First-principles data

Formula	Space group	System	Functional	Result
LiAgBi2Se4	P2/m	neutral vacant Bi site (site 2 of 2), cell size N_atoms = 32	r²SCAN	average outward movement of the atoms coordinating the defect site 0.088 Å; displacement d_max of the most displaced host atom 0.192 Å
Y2Ni4GeSb3	C222	substitutional Mn impurity at the Ni site (site 2 of 3), on 1 of 12 sublattice sites	PBEsol	lattice constant a 5.997 Å; lattice constant b 6.010 Å; cell length c 9.984 Å; average distance from the dopant site to its 4 nearest neighbors 2.557 Å; volume change per atom 0.729 %
TiPtS3Se	Cm	neutral vacant Pt site, 36-atom supercell, elemental reference states	r2SCAN+D3(BJ)	formation energy E_f 3.13 eV
Th3P4-type Np3As4	I-43d	substitutional Ti impurity at the Np site, dopant: Ti, 8.33%	HSEsol	average DOS within approximately ±0.4 eV of the Fermi level 0.202 states/eV per atom; electron spin polarization in an energy window around E_F 42.81 %; M_tot per cell 33.02 Bohr magnetons; maximum atom-resolved spin moment 3.004 Bohr magnetons
Ca2CdBi2	Cmc21	-	PBEsol	bulk elastic modulus 35 GPa
CaInF6	Fm-3m	(001) surface, thickness t = 4.3 Å	vdW-DF3-opt1	average DOS within approximately ±0.2 eV of the Fermi level 2.543 states/eV per atom
La4Pd2Ag5	P2/m	(100) surface, thickness t = 14.8 Å	r²SCAN	surface formation energy 0.88 J m⁻²
Ag2HgSnSe4	Pmn2_1	substitutional Fe impurity at the Ag site, on 1 of 8 sublattice sites	HSEsol	M_tot per cell 4.999 Bohr magnetons; maximum atom-resolved spin moment 3.758 Bohr magnetons